With v2-sregTM, we obtain for Mg1 Pt1 Sc1(001) surface (Pnma) (4.1 Å film) a work function Φ of 2.97 eV.

Calculations on the (11-20) surface of Au4In2Sb (R-3m) (9.0 Å film) with DFT-PBEsol yield a work function Φ of 4.27 eV.

Calculations on Al substituting for Sn in a sheet of NbSn2S6 (1 in 8) with DFT-PBEsol yield a work function Φ of 6.08 eV.

Calculations on Cu1 F3 Na1(100) surface (Pnma) (11.1 Å film) with DFT (LDA) (remark: doubtful) yield a work function Φ of 6.42 eV.

With DFT (r2SCAN), we obtain for Bi5 Ge1 Pt3(10$\bar{1}$0) surface (P31m) (22.7 Å film) a work function Φ of 4.23 eV.

Calculations on the (10-10) surface of VIrGa (P-62m) (6.2 Å film) with DFT (r2SCAN) yield a work function Φ of 4.64 eV.

With HISS, we obtain for the neutral $\mathrm{S_{Br}}$ defect in a sheet of Br1 H1 S1 Zr1 (48-atom cell) (remark: doubtful: the k-mesh, or the interpolation on it, may be too coarse) a work function Φ of 7.74 eV.

With WC, we obtain for the (110) surface of Au5Zn4Al (P4/mmm) (4.5 Å film) a work function Φ of 4.51 eV.

Calculations on the (100) surface of MoPt2 (Immm) (8.2 Å film) with vdW-DF3-opt1 yield a work function Φ of 5.16 eV.

With DFT-PBEsol, we obtain for the (10-11) surface of MgNi6Ga8 (R-3) (11.2 Å film) a work function Φ of 4.56 eV.

Calculations on Ge1 In2 S1 Te2(110) surface (I4mm) (5.9 Å film) with r2SCAN+SOC yield a work function Φ of 4.07 eV.

Calculations on a (100) film of C2 Nb2 Zr1 (about 10 Å thick (on the ordered crystal's own axes), with B for the outermost C) with DFT (r2SCAN) yield a work function Φ of 3.98 eV.